Computed values

Formula  Symmetry  Method  Result
Ta4W3  I4/mmm  r²SCAN  smallest principal Drude plasma energy ħω_p 6.01 eV; lowest plasmon frequency 21.62 eV; width of the hyperbolic frequency range 0.00 eV
Ta3Ru2  P4/mmm  r²SCAN  smallest principal Drude plasma energy ħω_p 2.75 eV; lowest plasmon frequency 16.36 eV; width of the hyperbolic frequency range 0.00 eV
PtAu3  R-3m  r²SCAN  smallest principal Drude plasma energy ħω_p 6.76 eV; lowest plasmon frequency 23.76 eV
tungsten aluminium boride MAB phase  -  r²SCAN  smallest principal Drude plasma energy ħω_p 2.19 eV; lowest plasmon frequency 22.29 eV; width of the hyperbolic frequency range 0.08 eV